First-principles data

Sn2PtFeNb2 [I-42d, no. 122] | r2SCAN+rVV10 | formation energy: -0.38 eV per atom
Zn3Hg2Se4Te [R3m, no. 160] | DFT (PBEsol) | bulk modulus: 55 GPa
AlGa2Sb3 [Cmc21, no. 36] | HSE12 | calculated widest gap near the Fermi level: 1.217 eV | calculated gap between filled and empty levels: 1.217 eV
Ga5In3P2As6 [P1, no. 1], Pb substitutional on Ga (site 1 of 5), substituted fraction x = 1/10 | DFT (r2SCAN) | lattice constant a: 4.119 Å | lattice constant b: 9.249 Å | lattice constant c: 10.91 Å | mean distance from the doped site to its 4 nearest neighbours: 2.766 Å | change in volume per atom: 2.850 %
AlGa5Co6 [Cmmm, no. 65], (0 1 0) surface, 6.0 Å thick film | DFT (PBEsol) | density of states within about 0.2 eV of the Fermi level: 0.993 states/eV per atom
V2SrO5 [P21/m, no. 11] | PBEsol+U | largest spin moment on one atom: 0.729 μB
HfNiAs2, slab model of the (001) surface, ca. 13 Å thick, in the ordered crystal's own setting | SCAN+rVV10 | work function: 4.79 eV
Al3Ni2Ru3Ti2 [P4mm, no. 99], neutral Ni-site vacancy (next to 8 Al, 4 Ni and 2 Ru), 40-atom cell, chemical potentials of the pure elements | hybrid DFT (HSE06) (remark: doubtful: it includes the strain energy of another functional's geometry) | formation energy: 1.92 eV